Computed values

crystal & symmetry & case & method & remark & result \\
\hline
PdVB5P6O26 & P2 & (17-1)-oriented surface & r2SCAN & perhaps lowered by a distortion & surface energy 1.3 J/m2 \\
Ba3Lu4O9 & R32 & - & an independent-particle absorption spectrum (r2SCAN, shifted to HSE06's gap) & - & theoretical height of the onset of absorption above the band gap 0.09 eV; birefringence at 589 nm 0.041; refractive index at 589 nm 2.00 \\
ordered In0.5Al0.5P & I-42d & - & r2SCAN & - & electronic permittivity by r2SCAN 8.33 \\
rhombohedral yttrium oxide fluoride & - & element: F & PBEsol & - & mean shielding of ¹⁹F 206 ppm; spread of ¹⁹F's shielding between its sites 0 ppm \\